Simulation summary

## Ir2Pd3 (R-3m)
DFT (r2SCAN) results
product of resistivity and electron mean free path along the least favourable axis: 8.37 ×10⁻¹⁶ Ω m²